According to DFT-HSE06, the N-H pair (N_O–H_i) in rhombohedral lanthanum aluminate has a metastable trap level Et − Ev (+4/+3) of 1.08 eV, a metastable trap depth Ec − Et (+4/+3) of 4.38 eV, a metastable trap level Et − Ev (+1/0) of 1.01 eV and a metastable trap depth Ec − Et (+1/0) of 4.46 eV.
At the DFT-HSE06 level, the F-F pair (F_O–F_O) in zirconium silicate (ZrSiO4) (I4_1/amd) (remark: F_O–F_O(0) is lower with its parts further apart; the host may rearrange around F_O–F_O(0)) shows a metastable trap level Et − Ev (+1/0) of 4.59 eV and a metastable trap depth Ec − Et (+1/0) of 1.88 eV.
At the DFT-r2SCAN level, the N-Sr pair (N_O–Sr_Zr) in monoclinic zirconia (P2_1/c) (remark: N_O–Sr_Zr(+5) may not be converged) shows a metastable trap level Et − Ev (+5/+4) of -0.44 eV.